Computed values

Calculations on the aqueous-phase reaction Si(CH2CH2CF3)(OH)2-OSiH3 + HF breaking the Si-O bond (cluster model of a low-k film or silane monolayer) (3 extra explicit H2O, [etchant] = 1 M, associative pathway) with ωB97M-V/SMD//B3LYP-D4 (remark: this method missed its lab check) yield an electronic energy of the reactant complex relative to the separated reactants of -38.8 kJ/mol, an electronic energy of the first transition state relative to the separated reactants (Si-F forms and H transfer) of -3.9 kJ/mol, an electronic energy of the first intermediate relative to the separated reactants (adduct) of -16.5 kJ/mol, an electronic energy of the second transition state relative to the separated reactants (H transfer) of -14.7 kJ/mol, an electronic energy of the second intermediate relative to the separated reactants (adduct) of -23.6 kJ/mol and an electronic energy of the third transition state relative to the separated reactants (Si-O breaks) of -19.1 kJ/mol.
With rev-vdW-DF2, we obtain for the band of the antisymmetric Ru-C stretch of CH2 bonded to three Ru (the lower in wavenumber of 2 such; one mode per cell) at the reacting site after the step Me* → CH2* + H* (earlier: Me is adsorbed alone) on uncovered (0001) face of ruthenium (1.0 nm² per periodic cell) (remark: such values missed their lab check in r2SCAN+rVV10; the product may have lower forms) a harmonic wavenumber of 330 cm-1.
Calculations on Fe interstitial in hydrogenated amorphous silicon nitride (a-SiN:H, 20 at.% H) (midgap Fermi level) with PBEsol on r²SCAN geometries (remark: not checked against measurements; the glass is a bond-switching model; no lower charge was tried; this method may prefer other sites) yield a most stable charge state of -1 e.
Calculations on the band of the O-H stretch of OH bonded to Hf (one mode per cell) at the reacting site after the step O-Hf(OMe)3* + H2O → O-Hf(OH)(OMe)2* + MeOH (earlier: Hf(OMe)4 monomer binds at O-H and loses OMe as MeOH) on hydroxylated α-cristobalite SiO2(101) (single silanols, 4.9 OH/nm²) (1.6 nm² per periodic cell) with rev-vdW-DF2 (remark: such values missed their lab check in r2SCAN+rVV10; the product may have lower forms) yield a harmonic wavenumber of 3693 cm-1.
Calculations on O on Se's site in MgZn7Se8 (space group F-43m) (an ordered alloy, on the 16e site with 3 Zn + 1 Mg neighbours at a mean 2.47 Å) with HSE06 yield an only stable charge of 0.00 e.
With rev-vdW-DF2 with HSE06 band edges, we obtain for K on Li's site in ferroelectric LiNbO3 (space group R3c) (with the pure elements as reservoirs) (remark: not converged with the cell's size; not checked against measurements) a formation energy with Fermi level in mid gap of 1.93 eV and a most stable charge with Fermi level in mid gap of 0.00 e.
With r²SCAN+rVV10, we obtain for the reaction AsH3(g) → AsH2* + H* (dissociative adsorption; AsH2 goes to the Ga atom and H to the Bi atom) at two bonded surface atoms (bare Ga and bare Bi) on clean (110) face of GaAs (in-plane supercell area 1.35 nm²) a Bader charge of the reacting Bi atom at the transition state of -0.05 e, a Bader charge of the reacting Ga atom at the transition state of 0.67 e, a Bader charge of the reacting As atom at the transition state of 0.40 e and a Bader charge of the reacting H atom at the transition state of -0.24 e.
Calculations on the reactant complex of the gas-phase abstraction Co(acac)2 + NH2 → Co(CH3C(O)CHC(CH2)O)(acac) + NH3 (quintet; acac: acetylacetonate) with r²SCAN-D4//ωB97X-D3(BJ) (remark: not checked against measurements) yield an enthalpy at 298 K relative to the separated reactants of -102.3 kJ/mol.
Calculations on one impact of a neutral 25 eV Ar atom on Si(111) functionalized with CH3 at one per top Si atom (incidence angle 0° from the normal, closest approach of the incident line 1.03 Å to H 2.3 Å up and 1.30 Å to H 2.3 Å up from the top, substrate temperature 0 K, depths taken below the uppermost host atom, with negative values above it) with r²SCAN molecular dynamics (remark: one trajectory, not a mean) yield a kinetic energy of the slab (at 1.2 fs) of 0.00 eV, a kinetic energy of the slab (at 7.1 fs) of 0.00 eV, a kinetic energy of the slab (at 13.1 fs) of 0.09 eV, a kinetic energy of the slab (at 19.4 fs) of 0.98 eV, a kinetic energy of the slab (at 26.2 fs) of 2.98 eV and a kinetic energy of the slab (at 33.6 fs) of 6.75 eV.
With r²SCAN ΔSCF, we obtain for an O atom (neighbours Ga at 1.83 Å (which has 4 O), Ga at 1.84 Å (4 O), In at 2.33 Å (4 O); 3.62 Å from the defect) at an O vacancy (charge 0; the missing O was bonded to 1 In, 1 Ga and 1 Zn; nearest metals Zn at 1.5 Å, In at 1.6 Å, Ga at 2.6 Å, Ga at 3.3 Å and In at 3.7 Å) in amorphous InGaZnO4 (cooled at 3 K/ps) (remark: not checked against measurements; a learned potential made the glass) a core-level O 1s binding-energy shift (relative to its element's mean in the defect-free film) of 0.16 eV.
Calculations on tris(silyl)amine on bare AlN(10-10) (molecular adsorption, coverage 1.08 nm⁻²) with r²SCAN+rVV10 (remark: at best metastable, as a reacted form is lower in r2SCAN+rVV10) yield a shortest bond from adsorbate H to surface Al of 1.90 Å, a largest change in Si-H bond length on adsorption of 0.042 Å and a largest change in Si-N bond length on adsorption of -0.021 Å.
Calculations on MoOCl4* → MoOCl3* + Cl* on Mo(110) already carrying 10.7 × 10¹⁴ O adatoms/cm² (slab cell with a surface area of 1.12 nm²) with harmonic transition-state theory on r²SCAN+rVV10//rev-vdW-DF2 (remark: the same calculation in rev-vdW-DF2 missed its lab check on clean surfaces' barriers; the layer rearranges into a higher form than its reference, and a lower one may exist; an adsorbed state may be short-lived; it may split as it lands; a ligand has nearly left the adsorbed molecule; the layer has a lower arrangement that the search missed; the barrier may be far too high, as the path may not begin at the reactant's lowest pose; a lower path, on which other bonds change too, may exist) yield a log10 of the backward rate constant in s⁻¹ (300 °C, per site at unit coverages) of -7.0.
Calculations on a Si atom (bonded to 4 O at 1.58 to 1.64 Å; 3.9 Å from the defect's centre; 0.5 Å into the amorphous SiO2 from the interface) at interstitial H (charge +1; 1.0 Å into the amorphous SiO2 from the interface) in a stack of interface model of orthorhombic Hf0.5Zr0.5O2(100) on a-SiO2 with HSE06 (remark: one small model of the interface; the alloy is an ordered stand-in) yield an intrinsic-atomic-orbital (IAO) charge of Si (ground state) of 1.76 e.
With optB88-vdW on rev-vdW-DF2 geometries, we obtain for an ordered monolayer of the thiol C12H26S (R-SH → RS* + ½ H2, R = dodecyl) on clean Co(0001) single-crystal surface (1-molecule cell, 3.81 molecules/nm²) (remark: not checked against measurements; uncertain by about 0.2 μB) a change in the ferromagnetic slab's spin moment on coating of -0.5 μB per molecule.
Calculations on the v_Zn–S_O center in wurtzite OZn (space group P6_3mc) (ground-state structure at each charge state q) with HSE06 (remark: not checked against measurements) yield a lowest principal value of the elastic dipole (positive if it expands the crystal) (charge +1, Fermi level at the valence band top) of 5.4 eV, a middle principal value of the elastic dipole (positive if it expands the crystal) (charge +1, Fermi level at the valence band top) of 8.1 eV and a highest principal value of the elastic dipole (positive if it expands the crystal) (charge +1, Fermi level at the valence band top) of 12.4 eV.
Calculations on an O atom (of a hydroxyl; neighbours Ga at 2.09 Å (which has 5 O), In at 2.13 Å (6 O), In at 2.48 Å (5 O); H at 0.964 Å; 0.96 Å from the defect) at interstitial H (charge -1; as a hydroxyl; nearest metals Ga at 2.3 Å, Ga at 2.4 Å, In at 2.5 Å, Ga at 2.6 Å and In at 2.9 Å) in amorphous 1:2:1 indium-gallium-zinc oxide with LAK on r²SCAN geometries (remark: such values missed their lab check; a learned potential made the glass; metals trap two of the electrons, and in HSE06 such forms are almost never as stable as charge +1; includes a lasting rearrangement of the glass) yield a quadrupole coupling C_Q of ¹⁷O of -6.01 MHz and a field-gradient asymmetry η of 0.70.
Calculations on a Ga atom (neighbours O at 1.86, 1.88 and 1.91 Å; nearest metal Ga at 2.68 Å; 4.28 Å from the defect) with the most spin in its sphere at an O vacancy holding one H (charge 0; as H on metal; the missing O was bonded to 1 Ga and 3 Zn; nearest metals Zn at 1.5 Å, Ga at 2.0 Å, Zn at 2.5 Å, Ga at 3.1 Å and Zn at 3.1 Å) in amorphous In-Ga-Zn oxide (In:Ga:Zn = 1:3:6) with r2SCAN (remark: not checked against measurements; a learned potential made the glass; this method's Ga and In couplings were 30 to 70% too small in two measured radicals; the isotropic part lacks core polarization; this form is never the stable one in HSE06) yield an isotropic ⁶⁹Ga hyperfine coupling of 2194 MHz, a principal ⁶⁹Ga hyperfine value (smallest in size) of 2125 MHz, a principal ⁶⁹Ga hyperfine value (middle in size) of 2126 MHz and a principal ⁶⁹Ga hyperfine value (largest in size) of 2331 MHz.
With harmonic transition-state theory on optB88-vdW//rev-vdW-DF2, we obtain for the reaction AlH3I* + Cu* → AlH2I* + CuH* on Al/Cu-terminated η2-CuAl(001) (axes b < c < a) (remark: the same calculation in rev-vdW-DF2 missed its lab check on barriers; the saddle is only one stage's, and another may be higher; DFT didn't follow the whole path) a log10 of the forward rate constant in s⁻¹ (200 °C, per site at unit coverages) of 6.0, a log10 of the forward rate constant in s⁻¹ (300 °C, per site at unit coverages) of 7.3, a log10 of the forward rate constant in s⁻¹ (400 °C, per site at unit coverages) of 8.2 and a log10 of the backward rate constant in s⁻¹ (300 °C, per site at unit coverages) of 4.8.
Calculations on NH3 attack on a MoO2(OH)-OMoO2OH cluster representing MoO3 with Mo–O bond rupture in aqueous medium (3 additional explicit waters, etchant concentration 1 mol/L, via initial coordination of the entering group to the metal) with LC-ωPBE-D3(BJ)/SMD//B3LYP-D4 (remark: this method missed its lab check; the change with temperature is unreliable; B3LYP-D4 and ωB97M-V disagree, so the saddle may be misplaced; the metal has fewer neighbors than in many solids, so may react far more easily than its film; the metal may hold too few waters; ωB97M-V's barriers on metals are below measured ones; forms with a further bridge, which can be much lower, were left out) yield a log10 of the Eyring rate per bond in s⁻¹ (80 °C, 1 mol/L of etchant) of 3.0.
Calculations on InP (space group P63mc) (wurtzite structure, in tension along [10-10], other stresses relaxed) with RPBE yield a true tensile stress (at 1% tensile strain) of 0.81 GPa, a true tensile stress (at 2.5% tensile strain) of 2.00 GPa, a true tensile stress (at 5% tensile strain) of 3.88 GPa, a true tensile stress (at 7.5% tensile strain) of 5.63 GPa, a true tensile stress (at 10% tensile strain) of 7.14 GPa and a true tensile stress (at 12.5% tensile strain) of 8.34 GPa.
Calculations on wurtzite GaN with Sr on 25% of the cation sites and Hf on 25% of the cation sites (stress-free, one quasi-random Ga24Sr12Hf12N48 cell, lowest unconstrained path found for polarization reversal in 48 formula units) with r²SCAN+rVV10 (remark: not checked against measurements; the saddle is unconfirmed) yield a switching barrier of 37.4 meV per formula unit.
Calculations on the reaction iPr-amd* → CH3CH(CH3)NC(CH3)NC(CH3)CH3* + H* on Al-terminated Ni2Al3(10-11) (iPr-amd: N,N'-diisopropylacetamidinate) with harmonic transition-state theory on optB88-vdW//rev-vdW-DF2 (remark: the same calculation in rev-vdW-DF2 missed its lab check on barriers) yield a log10 of the forward rate constant in s⁻¹ (200 °C) of 2.5, a log10 of the forward rate constant in s⁻¹ (300 °C) of 4.1, a log10 of the forward rate constant in s⁻¹ (400 °C) of 5.2 and a log10 of the backward rate constant in s⁻¹ (300 °C, per site at unit coverages) of 1.3.
Calculations on the band of the bend of OH bonded to two Al (the 3rd highest in wavenumber of 3 such; one mode per cell) at the reacting site after the step O-SiMe3* + Al2Me6 → O-Al2Me5* + SiMe4 (earlier: SiMe3(NMe2) binds at O-H and loses NMe2 as HNMe2) on hydroxylated α-Al2O3(0001), with 15.3 bridging OH per nm² (1.4 nm² cell) with PBEsol (remark: such values missed their lab check in r2SCAN+rVV10; the product may have lower forms; less sure, as it couples to atoms that were held) yield a harmonic wavenumber of 780 cm-1.
Calculations on a vanadium-for-Y substitution in cubic O3Y2 (space group Ia-3) (charge -1, spin 3/2, on the Y site with 6 O at a mean 2.28 Å, about S6 symmetry, nucleus: V with 6 O at 2.27 Å, part of the defect and with the most spin) with HSE06 (remark: transition-metal guests' couplings missed their lab check; the orbital term is left out, and may be large) yield an isotropic ⁵¹V hyperfine coupling a of -128 MHz and an axial ⁵¹V hyperfine coupling b (A∥ = a + 2b) of 6.63 MHz.